Simulation summary

formula & space group & system & functional & V/N [Å3/atom] \\
\hline
NbO₄Ru & Cmmm & +2% biaxial strain in the (001) plane & SevenNet-0 (machine-learned potential) & 11.8 \\